Computed values

| formula | symmetry | functional | result |
|---|---|---|---|
| Sr3MnN3 | Cmcm | r2SCAN | net moment 0.00 μB/atom |
| Cr3GeN | P-4m2 | r2SCAN | mean Bader charge (Cr) 0.90 e; mean Bader charge (Ge) -0.99 e; mean Bader charge (N) -1.72 e |